First-principles data

Compound & Symmetry & Case & Functional & Calculated band gap [eV] \\
\hline
Sc₄Co₃ & R-3m & on the lattice of Sc4Ir3 & LDA & 0.0 \\